Calculations on a neutral H interstitial in CaCu11Si (P-1) (26-atom cell) with r2SCAN yield a largest displacement of a host atom of 0.038 Å.
Calculations on neutral Xe at an interstitial site in orthorhombic Ti2Cl3I3 (Amm2) (cell size N_atoms = 32) with rVV10 yield a largest displacement of a host atom of 1.312 Å.
Calculations on a neutral F-site vacancy in rhombohedral TlCrF6 (R-3) (cell size N_atoms = 32) with r2SCAN yield a largest displacement of a host atom of 0.454 Å.
Calculations on neutral H at an interstitial site in trigonal NaSrLaBr6 (P3) (cell size N_atoms = 27) with HSE06 yield a largest displacement of a host atom of 0.099 Å.